Simulation summary

clean GaAs(110) surface, neutral Te atom on As's site, slab model with a 1.35 nm² lateral cell | HSE06-D3(BJ)//r2SCAN+rVV10 (remark: r2SCAN+rVV10 missed its lab check; its electronic state is in doubt; may include the trapping of the dopant's carrier) | ΔE_seg from layer 6 to the surface layer, negative when the atom prefers the surface layer: -1.07 eV | total-energy difference E_2nd layer − E_6th layer: -0.39 eV | energy change on moving the atom from the sixth layer to the third layer: -0.37 eV | ΔE(6→4), negative when favorable: -0.22 eV
clean GaSb(110) surface, neutral Te atom on Sb's site, slab model with a 1.58 nm² lateral cell | r2SCAN+rVV10 (remark: this method missed its lab check; may include the trapping of the dopant's carrier) | ΔE_seg from layer 6 to the surface layer, negative when the atom prefers the surface layer: -0.83 eV | total-energy difference E_2nd layer − E_6th layer: -0.36 eV | energy change on moving the atom from the sixth layer to the third layer: -0.23 eV | ΔE(6→4), negative when favorable: -0.19 eV
adsorbate-free InP(001) in the 2×4 mixed-dimer structure, neutral B atom on In's site, slab model with a 2.77 nm² lateral cell | RPBE//r2SCAN+rVV10 (remark: r2SCAN+rVV10 missed its lab check) | ΔE_seg from layer 6 to the surface layer, negative when the atom prefers the surface layer: 0.42 eV | segregation energy from the sixth atomic layer to the second atomic layer (a fourfold site next to two cations) (negative if favourable): -0.01 eV | segregation energy from the sixth atomic layer to the second atomic layer (a threefold site next to one cation) (negative if favourable): -0.19 eV | ΔE(6→4), negative when favorable: -0.30 eV
clean InAs(110) surface, neutral C atom on As's site, slab model with a 1.57 nm² lateral cell | r2SCAN+rVV10 (remark: this method missed its lab check) | ΔE_seg from layer 6 to the surface layer, negative when the atom prefers the surface layer: 0.13 eV | total-energy difference E_2nd layer − E_6th layer: -0.05 eV | energy change on moving the atom from the sixth layer to the third layer: 0.12 eV | ΔE(6→4), negative when favorable: -0.02 eV